compound, functional, remark, log10 of the upper limit to the rate constant in s⁻¹ at 300 °C in 100 Pa of N₂
gas-phase reaction Al(CH3CH(CH3)O)I2 → AlI2 + CH3CH(CH3)O, a collision-limit estimate on PBE0-D3(BJ) with Lindemann falloff, not checked against measurements, -19.9